DFT results

With PBEsol on HSE06 geometries, we obtain for Tc on Ga's site in β-Ga2O3 (space group C2/m) (charge +2, spin 1, on the Ga site with 6 O at a mean 2.00 Å, about C1 symmetry) a N↑ − N↓ summed over all Ga atoms of 0.08 electrons, a N↑ − N↓ summed over all O atoms of 0.47 electrons and a N↑ − N↓ summed over all Tc atoms of 1.45 electrons.
With DD-PBE0 on HSE06 geometries, we obtain for the N-vacancy pair (N_O–v_In) in monoclinic InGaZnO4 (space group P2/m, #10) (Ga and Zn ordered in rows, charge +1, spin 1/2, on the In site with 6 O at a mean 2.19 Å and the O site with 1 Ga and 3 In at a mean 2.15 Å, about C1 symmetry) a N↑ − N↓ summed over all Ga atoms of 0.00 electrons, a N↑ − N↓ summed over all In atoms of 0.02 electrons, a N↑ − N↓ summed over all N atoms of 0.71 electrons, a N↑ − N↓ summed over all O atoms of 0.27 electrons and a N↑ − N↓ summed over all Zn atoms of 0.00 electrons.